{"formula": "Rh3LaB2", "sg": "P6/mmm, no. 191", "case": "neutral La monovacancy (V_{La}), 36-atom supercell", "xc": "AM05", "N(E) within ~0.4 eV of EF [states/eV per atom]": 0.415}
{"formula": "ReVSr2O6", "sg": "Fm-3m, no. 225", "case": "N dopant on an O site (N_{O}), doped with 16.7% nitrogen", "xc": "optB88-vdW", "N(E) within ~0.4 eV of EF [states/eV per atom]": 0.366}
{"formula": "ZnCuO2", "sg": "P-4m2, no. 115", "case": "Al dopant on a Zn site (Al_{Zn}), 1/8 substitution", "xc": "PBE", "N(E) within ~0.4 eV of EF [states/eV per atom]": 0.566, "spin polarization near the Fermi level [%]": -55.76, "M_tot per cell [μ_B]": 6.812, "largest on-site spin moment [μ_B]": 0.520}
{"formula": "In3Ag3Mg2", "sg": "P-6m2, no. 187", "case": "neutral Ag self-interstitial (Ag_{i}), 24-atom supercell", "xc": "PBEsol", "remark": "doubtful", "N(E) within ~0.4 eV of EF [states/eV per atom]": 0.347}